## wurtzite AlN [P63mc], Sc on Al's site next to interstitial N, charge 0, spin 1/2, about Cs symmetry, nucleus: Al with 5 N at 1.88 to 2.03 Å, 2.01 Å from the atom with the most spin
PBEsol on HSE06 geometries results
remark: the isotropic part lacks core polarization
isotropic ²⁷Al HFCC: -21.3 MHz
²⁷Al dipolar hyperfine coupling b (A∥ = a_iso + 2b): 1.09 MHz

## corundum (Al2O3), Cr substituting for Al, charge -1, spin 2, about C1 symmetry, nucleus: Al with 6 O at 1.81 to 1.99 Å, 3.2 Å from the atom with the most spin
PBEsol on HSE06 geometries results
remark: the isotropic part lacks core polarization
isotropic ²⁷Al HFCC: 4.00 MHz
²⁷Al dipolar hyperfine coupling b (A∥ = a_iso + 2b): 0.64 MHz